Calculated properties

crystal, case, theory, remark, "minimum segregation energy over all sites, relative to a substitutional site in bulk WSi2 (negative if bound) [eV]"
Si-site Cu at the symmetric tilt grain boundary with (114) boundary plane and [1-10] tilt axis in C11b WSi2, one solute atom per 0.82 nm², RPBE, not checked against measurements, -0.75